Task: estimate the GFN1-xTB (tight binding) result for TaNb<sub>2</sub>WSe<sub>8</sub> (P-6m2).
Answer: mean atomic volume 18.2 Å^3/atom

Task: estimate the r²SCAN result for ScSe2 (C2/m).
Answer: mean atomic volume 24.5 Å^3/atom

Task: estimate the PET-OMat-S (machine-learned potential) result for MgY<sub>2</sub>S<sub>3</sub> (P-3m1).
Answer: mean atomic volume 20.2 Å^3/atom

Task: estimate the r²SCAN result for Ir2CoNiAl4 (P4/mmm).
Answer: mean atomic volume 12.5 Å^3/atom

Q: What does MACE-MPA-0 (machine-learned potential) give for PdPtGe (P6<sub>3</sub>mc) (-2.4% equibiaxial strain in (0001))?
A: The mean atomic volume is 16.1 Å^3/atom.

Task: estimate the SevenNet-l3i5 (machine-learned potential) result for LaIn<sub>2</sub> (Cmmm).
Answer: mean atomic volume 28.2 Å^3/atom

Task: estimate the HSE result for ScV2 (P6/mmm).
Answer: mean atomic volume 16.2 Å^3/atom

Q: What does CHGNet 0.3.0 (machine-learned potential) give for RbKC<sub>2</sub>O<sub>2</sub> (Cmcm) (+3% [010] uniaxial strain)?
A: The mean atomic volume is 18.2 Å^3/atom.